Computed values

clean monoclinic ZrO₂(1̄11) surface, surface Zr atom (bonded to 5 O, and to C of the adsorbate; 0.9 Å below the adsorbate-free surface's top heavy atom) beside the adsorbed product of the step ZnEt* → Zn* + Et* (earlier: ZnEt2 dissociates at its bond to Et), 0.75 nm⁻² coverage; HSE06 ΔSCF on r2SCAN+rVV10 geometries (remark: its lab check passed, but had no case like this; the product may have lower forms; less sure for a transition metal in a compound); Zr 3d5/2 core-level shift with respect to the substrate line -0.05 eV